DFT results

Compound	Space group	System	Method	Remark	Net moment [μB per atom]
cubic SmIr3B	Pm-3m, No. 221	-	PBEsol	-	1.0
monoclinic MnFePd3Ni3	C2/m, No. 12	-	TASK	-	1.3
SrCoAlO6	P-31c	on the lattice of SrCoGaO6	PBEsol	doubtful: two programs disagree under PBEsol	0.0
tetragonal YCr2Si2	I4/mmm, No. 139	+2% biaxial strain in the (001) plane, other dimensions held	PBEsol	-	0.0